Simulation summary

Crystal & Symmetry & System & Theory & Minimum Cs/Tl site-exchange energy [eV] \\
\hline
V$_6$Ti$_4$TlCsO$_{24}$ & R$\bar{3}$, No. 148 & elements: Cs and Tl & r²SCAN+U & 0.09 \\